At the r2SCAN+U level, Ca2VO4 [I-42d, no. 122] shows a maximum spin moment within an atomic sphere of 0.71 μ_B, an average spin splitting within 1 eV below the valence band maximum of 0.000 eV, an average spin splitting in the lowest 1 eV of unoccupied states of 0.004 eV and a min E(other magnetic orders) − min E(altermagnetic orders) of 1.0 meV per magnetic atom.
According to DFT-r2SCAN, Y2Mn4Co3C3 [C2/c, no. 15] has a net magnetization of 0.00 μ_B/atom.
According to r2SCAN shifted to the HSE06 gap + SOC, FrMg4Bi2Sb [P4/mmm, no. 123] has a zero-frequency electronic refractive index of 3.12, a high-frequency dielectric constant ε_∞ of 9.72, a refractive index at 589 nm of 3.93, a birefringence Δn at long wavelengths of 0.034, a Δn(589 nm) of 0.037 and a direct-transition absorption onset at α = 1 × 10⁴ cm⁻¹ of 1.24 eV.
According to DFT-r2SCAN, Ti2Se3 [R-3c] has a worst-axis ρ_0λ of 218 ×10⁻¹⁶ Ω m² and a degree of transport spin polarisation of 100 %.